BAs(111)B covered by K3Sb(0001) | r2SCAN+rVV10 with HSE06 band edges | valence band offset ΔEv (positive if lower in BAs) -0.31 eV | conduction band offset ΔEc (positive if lower in BAs) -1.20 eV
Ni4B3 on β-Ga2O3(100) | r2SCAN with HSE06 band edges (remark: this method failed its lab check) | n-type Schottky barrier 0.34 eV | p-type Schottky barrier 3.84 eV